We ran PBEsol on the (11-20) facet of Pt3Ni5 (R3m, rhombohedral) (film 5.3 angstroms in thickness) and found that its workfunction is 5.01 eV.
When the (100) surface of FeB (Cmcm) (5.7 Å film) is calculated with r2SCAN (remark: doubtful), the workfunction is 4.58 eV. When FeB (Pnma) is measured, the work function is 3.6 eV.
We ran LDA on the (11-20) facet of BaAuGe (P-6m2, hexagonal) (film 11.1 angstroms in thickness) and found that its workfunction is 3.03 eV.
When the (110) facet of AuSnBi (F-43m, cubic) (film 12.1 angstroms in thickness) is calculated with PBEsol, the workfunction is 4.25 eV.
We ran HSE06 on the (100) surface of In3Ga2Te5 (I4/mmm) (8.6 Å film) and found that its workfunction is 4.62 eV.
When the (001) facet of HfCoSi2 (Cmcm, orthorhombic) (film 3.9 angstroms in thickness) is calculated with r2SCAN, the workfunction is 4.62 eV.
We ran HSE06 on the (110) surface of HfTi4C5 (I4/mmm) (6.6 Å film) and found that its workfunction is 4.25 eV.
We ran r²SCAN+SOC on the (100) facet of Ga8Al3 (C2/m, monoclinic) (film 4.3 angstroms in thickness) (remark: doubtful) and found that its workfunction is 4.54 eV.
We ran PBEsol on a (001) film of Sc3Zr2Co2 (about 15 Å thick (on the ordered crystal's own axes), with Y for the outermost Sc) and found that its workfunction is 2.64 eV.
When a (001) surface slab of ScIrAl2 (~14 Å thick, indexed on the ordered crystal's axes) is calculated with PBEsol, the workfunction is 4.04 eV.
When a 2D sheet of ScHCl (R-3m, rhombohedral) (1-layer slab) is calculated with r²SCAN+D3(BJ), the workfunction is 3.72 eV.
We ran HISS on the (110) facet of MgW4Ir5 (P4/mmm, tetragonal) (film 7.9 angstroms in thickness) and found that its workfunction is 4.95 eV.
We ran PBEsol on Sb substituting for Bi in a sheet of MgZnBi (1 in 8) (remark: doubtful) and found that its workfunction is 4.03 eV.
When the (110) facet of CaScHf2N4 (Imma, orthorhombic) (film 11.4 angstroms in thickness) is calculated with HSE06, the workfunction is 1.71 eV.
We ran HSE06 on the (10-11) facet of BaSi2 (P6/mmm, hexagonal) (film 8.7 angstroms in thickness) (remark: doubtful) and found that its workfunction is 3.05 eV.
We ran r2SCAN on the (010) facet of La3FeC3 (Cmcm, orthorhombic) (film 10.6 angstroms in thickness) (remark: doubtful) and found that its workfunction is 2.37 eV.